Computed values

SnSi4C5 [R3m] / r2SCAN / lowest optical phonon at the zone centre (negative if imaginary): 105.0 cm⁻¹ / lattice thermal conductivity across the c axis at 300 K: 174.4 W/(m K)
Sr2ZnO3 [Immm] / LDA / computed smallest direct gap: 2.436 eV
BaSr3In4N4 [I4mm] / r2SCAN+SOC / formation energy: -0.57 eV per atom
Pd2Ag3 [C2/m] / r2SCAN / lowest optical phonon at the zone centre (negative if imaginary): 113.2 cm⁻¹
GaAl5P5As [Cm], (001) biaxial strain, ε = -1% / PBEsol (remark: without LO-TO splitting) / highest zone-center phonon: 445 cm⁻¹
Hf5AlC2 [P-6m2] / SCAN (remark: doubtful: it includes the strain energy of another functional's geometry) / formation energy: -0.67 eV per atom
SrPtSn2Si [I4mm] / rev-vdW-DF2 / density of states within about 0.2 eV of the Fermi level: 0.291 states/eV per atom
KGaSe2 [I4/mcm], in the unit cell of KGaPo2 / HSE06 / lowest optical phonon at the zone centre (negative if imaginary): -50.01 cm⁻¹
Mg4CdTe5 [R3m] / PET-MAD-S 1.6 (machine-learned potential) / volume: 34.0 Å³ per atom
Ta8Ir [I4/mmm], on the lattice of V8Ir / PBEsol / density of states within about 0.2 eV of the Fermi level: 0.486 states/eV per atom
CdPdAu6 [I4/mmm], under 2 GPa / PBEsol (remark: without LO-TO splitting) / highest zone-center phonon: 169 cm⁻¹
D022 TaAl3, (001) biaxial strain, ε = +1% / HSE06 / lowest optical phonon at the zone centre (negative if imaginary): 163.2 cm⁻¹
CoPt [R-3m], in the unit cell of RhPt / r2SCAN (remark: without LO-TO splitting) / highest zone-center phonon: 239 cm⁻¹
Pd2InF8 [C2/m] / LDA / volume: 12.4 Å³ per atom
TiAg2In [F-43m], on the lattice of ZrAg2In / LDA / density of states within about 0.2 eV of the Fermi level: 0.679 states/eV per atom / mean Fermi velocity: 3.005 10⁵ m/s
AlBP2 [P-4m2], under 4 GPa / r2SCAN / lattice constant a: 3.445 Å / lattice constant c: 5.169 Å / density: 2.700 g/cm³ / mean distance to the nearest neighbour: 2.096 Å / shortest distance from B to its first shell of neighbours: 2.032 Å / longest distance from B to its first shell of neighbours: 2.032 Å
CdMg3ZnS2Te3 [Cm], (001) biaxial strain, ε = -2.4% / PBEsol / volume: 27.3 Å³ per atom
VPd3 [P4/mmm] / HSE06 / density of states within about 0.4 eV of the Fermi level: 0.695 states/eV per atom / highest zone-centre vibration of the computed cell: 268.9 cm⁻¹
PbSnSSe [R3m] / r2SCAN (remark: doubtful) / lattice constant c: 20.77 Å / mean distance to the nearest neighbour: 2.964 Å / shortest distance from S to its first shell of neighbours: 2.932 Å / longest distance from S to its first shell of neighbours: 2.989 Å
LiPtH [P4/mmm] / PBEsol / bulk modulus: 111 GPa
MgCd [P4/mmm] / HSE06 (remark: doubtful: it relaxed to a cell whose proportions differ from the given one's by over 8%) / density of states within about 0.2 eV of the Fermi level: 0.309 states/eV per atom / mean Fermi velocity: 13.43 10⁵ m/s
NbCo4Al [F-43m], +0.75% uniaxial strain along [001] / HSE06 / lowest optical phonon at the zone centre (negative if imaginary): -38.36 cm⁻¹
GeAl2ZrO6 [P-3m1] / LDA (remark: doubtful: it includes the strain energy of another functional's geometry) / formation energy: -2.81 eV per atom
Cs3RbPd2Te3Se [P1] / r2SCAN (remark: doubtful: the k-mesh, or the interpolation on it, may be too coarse) / static dielectric constant: 9.8